According to rev-vdW-DF2, the reaction Al(CH3)2* + CuCl* → Al(CH3)2Cl* + Cu* on Al/Cu-terminated η2-CuAl(001) (axes b < c < a) (remark: this method puts whole depositions too far uphill) has a ΔrE for separately adsorbed species of 0.05 eV.

According to optB88-vdW//rev-vdW-DF2, HCOOH(ad) → COOH(ad) + H(ad) on Cp/Rh(111) (Cp precoverage 1.3 × 10¹⁴ cm⁻²) (slab cell with a surface area of 1.57 nm²) (remark: not checked against measurements) has a ΔrE for separately adsorbed species of -0.64 eV.

According to rev-vdW-DF2, H scission step AlH2(N(CH3)2)* → AlH(N(CH3)2)* + H* on the Al termination of NiAl(100) (remark: this method puts whole depositions too far uphill) has a ΔrE for separately adsorbed species of 0.07 eV.

At the ωB97M-V//r2SCAN+rVV10 with a CCSD(T) cluster correction level, the reaction O-H* + O-TiBr3* → (O)2TiBr2* + HBr (later ligand exchange; following O-H* + TiBr4 → O-TiBr3* + HBr; the grafted Ti is bonded to one O and one OH of the surface) on amorphous SiO2 with 4.1 OH per nm² (1.45 nm² cell) (remark: not checked against measurements; one patch of a glass that a learned potential made) shows an energy change of reaction, final state = separated products of 0.49 eV, a ΔE_rxn (adsorbed products, before desorption) of 0.18 eV and a desorption energy of the gaseous product of 0.31 eV.

At the PBE0-D3(BJ) on r2SCAN+rVV10 geometries level, the reaction Si-CH3 + HBr → Si-Br + CH4 of one molecule with one Si-CH3 bond in a-SiC:H with 42 at.% H (modeled as Si40C44H60) (bond length 1.89 Å, site chosen for a low product, attacked atom Si (4 C), leaving atom C (3 H, 1 Si, at 104°, 109° and 122° to the bond)) (remark: the same calculation in r2SCAN+rVV10 missed its lab check on reaction energies; the glass is a bond-switching model) shows a ΔEr (free gas + empty glass → reacted glass + free gaseous byproduct, < 0 if favorable) of -1.37 eV.

According to r2SCAN+rVV10//rev-vdW-DF2, the reaction Ru(CH3CH(CH2)CH3)F4* → RuF4* + CH3CH(CH2)CH3* on Al/Ru-terminated RuAl(110) (remark: this method puts whole depositions too far uphill; the energy of spin polarization is rev-vdW-DF2's; the slab's lower magnetic state isn't used) has a ΔrE for separately adsorbed species of -0.59 eV.

At the optB88-vdW//rev-vdW-DF2 level, the reaction Al(dmap)(CH3)2* → Al(CH3)2* + dmap* on Al/Cu-terminated θ-CuAl2(101) (dmap: 1-dimethylamino-2-propoxide) (remark: this method puts whole depositions too far uphill) shows a ΔrE for separately adsorbed species of 0.22 eV.

According to rev-vdW-DF2, the reaction CH2N(CH2)CH2* → CH2N(CH)CH2* + H* on Pt(111) (remark: not checked against measurements) has a ΔrE for separately adsorbed species of 0.89 eV.

At the RPBE//r2SCAN+rVV10 level, the etch step (*N)2SiF2 + CHF3(g) → (*N)SiF3 + *N(CHF2) (CHF3 breaking the Si-N back bond; once the site has reacted with 1 HF; the site also has a dative bond to *NH2) on β-Si3N4(0001) surface with 6.0 NH2 groups and 6.0 NH groups per nm² (A_cell = 1.50 nm²) (remark: not checked against measurements; other bonds change too) shows a relative energy of the product at the best site found (separated reactants as zero) of 1.35 eV.

At the HSE06-D3(BJ)//r2SCAN+rVV10 with a ωB97M-V cluster correction level, the etch step (*Ge)(*GeH)GeCl2 → the surface without it + GeCl2(g) (GeCl2 leaving; once the site has reacted with 1 HCl) on Ge(110), with one H on each top Ge atom (1.36 nm² cell) (remark: not checked against measurements) shows a ΔE to the adsorbed products, before desorption of 0.36 eV.

At the HSE06-D3(BJ)//r2SCAN+rVV10 level, the reaction H* + H* → H2(g) (recombinative desorption) at two bonded surface atoms (In-H and As-H) on otherwise bare GaAs(110) (in-plane supercell area 1.35 nm²) (remark: not checked against measurements) shows an energy change of reaction, final state = separated products of 0.04 eV, a ΔE_rxn (adsorbed products, before desorption) of -0.08 eV and a desorption energy of the gaseous product of 0.12 eV.

According to RPBE//rev-vdW-DF2, HCOOH* → CHOH* + O* on Mo(110) precovered with 6.2 O/nm² (slab cell with a surface area of 1.12 nm²) (remark: not checked against measurements) has a ΔrE for separately adsorbed species of -0.75 eV.

According to optB88-vdW//rev-vdW-DF2, the elementary step N2O* → NO* + N* on the Ru(0001) surface precovered by 1.9 chd nm⁻² (1.59 nm² cell, chd: 1,3-cyclohexadiene) (remark: not checked against measurements) has a ΔrE for separately adsorbed species of -1.99 eV.

At the rev-vdW-DF2 level, the surface step AlH(CH3O)* → AlH* + CH3O* on Al-terminated ZrAl3(110) with the D0₂₃ structure (remark: this method puts whole depositions too far uphill) shows a ΔrE for separately adsorbed species of 0.15 eV.

According to r2SCAN+rVV10//rev-vdW-DF2, the reaction SiH4* + F* → SiH3* + HF* on Si-terminated Mo5Si3(110) (remark: not checked against measurements) has a ΔrE for separately adsorbed species of 0.91 eV.

According to r2SCAN+rVV10//rev-vdW-DF2, 1,3-CHD* → cyclo[CH2CHCHCHCHCH]* + H* on the Ir(100) surface (chd: 1,3-cyclohexadiene) (remark: not checked against measurements) has a ΔrE for separately adsorbed species of -1.10 eV.

According to r2SCAN+rVV10//rev-vdW-DF2, the reaction Ti(CH3CH(CH3)O)2* → Ti(CH3CH(CH3)O)(CH3C(CH3)O)* + H* on Si/Ti-terminated Ti5Si3(0001) (remark: this method puts whole depositions too far uphill; run without spin, with rev-vdW-DF2's change with spin added; the program warned about an electronic state) has a ΔrE for separately adsorbed species of -1.26 eV.

According to optB88-vdW//rev-vdW-DF2, the reaction Al(iPr-amd)Cl* → AlCl* + iPr-amd* on Al-terminated Ni2Al3(10-11) (iPr-amd: N,N'-diisopropylacetamidinate) (remark: this method puts whole depositions too far uphill) has a ΔrE for separately adsorbed species of -0.03 eV.

According to optB88-vdW//rev-vdW-DF2, the reaction Si3H8* → SiH3SiH2* + SiH3* on Si-terminated CoSi2(111) precovered with 2.7 Me-amd per nm² (1.49 nm² cell, Me-amd: N,N'-dimethylacetamidinate) (remark: not checked against measurements; the layer rearranges into a higher form than its reference, and a lower one may exist; the layer has a lower arrangement that the search missed) has a ΔrE for separately adsorbed species of -1.36 eV.

According to r2SCAN+rVV10//rev-vdW-DF2, H loss from adsorbed Si3H8 to give SiH3SiH2SiH2* and H* on the Co/Si termination of CoSi(100) after preadsorption of 3.4 CH2CHCH2/nm² (slab cell with a surface area of 1.17 nm²) (remark: not checked against measurements; the layer rearranges into a higher form than its reference, and a lower one may exist; it may split as it lands; the slab's lower magnetic state isn't used) has a ΔrE for separately adsorbed species of -0.07 eV.

At the optB88-vdW//rev-vdW-DF2 level, the reaction Hf(N(CH3)2)2Cp(NH)* → Hf(N(CH3)2)2(Cp)* + NH* on Hf/N-terminated HfN(100) (remark: this method puts whole depositions too far uphill) shows a ΔrE for separately adsorbed species of 1.41 eV.

According to ωB97M-V//r2SCAN+rVV10, the reaction O-Hf(NMe2)3* + O3 → O-Hf(NMe2)2(NMeCH2-OOOH)* (oxidant's insertion; following O-H* + Hf(NMe2)4 → O-Hf(NMe2)3* + HNMe2; the grafted Hf is bonded to two O of the surface) on hydroxylated monoclinic HfO2(-111) with 2.3 terminal and 2.3 bridging OH/nm² (in-plane supercell area 1.31 nm²) (remark: not checked against measurements) has an energy change from the separated reactants to the product, at the best site located of -3.08 eV.

At the RPBE//r2SCAN+rVV10 level, the reaction N-H* + N-Ti(NH2)3* → (N)2Ti(NH2)2* + NH3 (condensation; following N-H* + TiCl4 → N-TiCl3* + HCl and then N-TiCl3* + NH3 → N-TiCl2(NH2)* + HCl and then N-TiCl2(NH2)* + NH3 → N-TiCl(NH2)2* + HCl and then N-TiCl(NH2)2* + NH3 → N-Ti(NH2)3* + HCl; the grafted Ti is bonded to one NH and one NH2 of the surface) on (NH2 + H)/AlN(10-10) at a coverage of one NH2 on each surface Al and one H on each surface N (A_cell = 0.93 nm²) (remark: not checked against measurements) shows an energy of reaction including desorption of the gaseous product of 0.22 eV, a ΔE_rxn,sep at the best site found of -0.19 eV, a reaction energy with the products still adsorbed of 0.13 eV and a desorption energy of the gas-phase product of 0.09 eV.

At the optB88-vdW//rev-vdW-DF2 level, the reaction TaCp2N* → TaCp2* + N* on N-terminated ε-TaN(10-11) (remark: this method puts whole depositions too far uphill; an adsorbate's ring lies on the surface, and has nearly left its metal) shows a ΔrE for separately adsorbed species of 0.16 eV.